LiCaMoF6 [P42nm] by r²SCAN+U => ΔHf -3.35 eV/atom
ZnFe4 [Fmmm] by r²SCAN => ΔHf 0.00 eV/atom
IrNi6Fe3 [P2_1/m] by r²SCAN => ΔHf -0.07 eV/atom
La6P5Se [C2/m] by r²SCAN+rVV10 => ΔHf -1.95 eV/atom
C14H11ClN2O4S [P2_1] by r²SCAN+rVV10 => ΔHf -0.25 eV/atom
FeMn3Ge2 [Ibam] by r²SCAN => ΔHf -0.16 eV/atom
Al2TeS4 [I4/m] by r²SCAN => ΔHf -0.87 eV/atom
PuAg2SrCl8 [P-1] by r²SCAN+rVV10 => ΔHf -1.80 eV/atom
NiFe3 [I4/mmm] by r²SCAN => ΔHf 0.01 eV/atom
Pd2Ca5Sb [I4/mcm] by r²SCAN => ΔHf -0.77 eV/atom
Zn4AuCa2Ge3 [P-4m2] by r²SCAN => ΔHf -0.43 eV/atom
Pd3RhBa6 [P2_1/c] by r²SCAN => ΔHf -0.39 eV/atom